Simulation summary

compound & symmetry & case & method & remark & result \\
\hline
MnAl2Ge & Cmcm & -3% biaxial strain in the (010) plane & r2SCAN & - & electronic density of states near the Fermi level (within about 0.2 eV) 0.207 states/eV per atom; spin polarisation near the Fermi level 38.28 %; largest single-site spin moment (m_max) 1.107 μ_B \\
Ru2In3Pb & Pmma & - & OFR2 & - & electronic density of states near the Fermi level (within about 0.4 eV) 0.591 states/eV per atom \\
C12H24N2S2 & P-1 & - & r²SCAN+rVV10 & - & conduction-band effective mass 3.46 m_e \\
MoF5 & C2/m & - & r²SCAN+D3(BJ) & - & largest single-site spin moment (m_max) 0.847 μ_B \\
Ba2CdB2O6 & R-3m & at the lattice parameters of Ba2MgB2O6 & PBEsol+SOC & - & calculated minimum direct band gap 3.630 eV \\
Hf3SiO & Cmcm & +2.25% shear strain between [100] and [010] & PBEsol & - & electronic density of states near the Fermi level (within about 0.2 eV) 0.308 states/eV per atom; E_strained − E_unstrained 3.212 meV/atom; τ_shear 2.958 GPa \\
AuGe4GaSb4 & P2 & under 3 GPa & PBEsol & - & electronic density of states near the Fermi level (within about 0.2 eV) 0.425 states/eV per atom \\
MnC18N5H16O4 & P-1 & +4.5% [001] uniaxial strain & rev-vdW-DF2 & doubtful & mh* (harmonic average over directions) 1.369 m_e \\
Ta4Co3Ir3Al6 & C2 & - & MS-B86bl & doubtful: it includes the strain energy of another functional's geometry & E_rel (reference: Fmm2 ordering, 75% unlike pairs) -5.448 meV/atom \\
RbUO3Cl & P21/m & +2% uniaxial strain along [100] & PBEsol & - & εs 11.0 \\
Li2Ge4O9 & Pca21 & - & HISS & - & calculated E_gap 6.18 eV \\
Ta2Ni2Al & P4/mbm & - & MACE-MPA-0 (machine-learned potential) & - & volume per atom 14.6 Å³/atom \\